DFT results

At the r2SCAN+rVV10 level, a free-standing (111) film of 6 cation layers cut from polar orthorhombic (Pca21) HfO2 (polar axis c, with 1 × (OH⁻ added on the positive face and H⁺ added on the negative face), doped with 2 Gd for Hf and 1 O vacancy per 45 Å² cell, dopants in the outermost cation layer at the polarization's positive face) (remark: not checked against measurements; includes a lasting rearrangement of the host) shows an average effective coordination number of Gd of 6.1, an average length of the bonds formed by gadolinium of 2.317 angstrom, an average Bader charge on the gadolinium atoms of 2.13 e, a minimum distance between gadolinium atoms of 3.50 angstrom, a shortest Gd–V_O distance of 3.40 angstrom and an average change in bond vectors far from the dopants of 0.00 angstrom.
At the r2SCAN+rVV10 level, an m-Hf0.5Zr0.5O2 (111) slab in vacuum (P21/c, 6 cation layers) (Hf and Zr in alternate planes, bare, doped with 2 Gd for Hf and 1 O vacancy per 49 Å² cell, dopants in the outermost cation layer) (remark: not checked against measurements) shows an average effective coordination number of Gd of 5.6, an average length of the bonds formed by gadolinium of 2.312 angstrom, an average Bader charge on the gadolinium atoms of 2.13 e, a minimum distance between gadolinium atoms of 3.68 angstrom, a shortest Gd–V_O distance of 1.90 angstrom and an average change in bond vectors far from the dopants of 0.01 angstrom.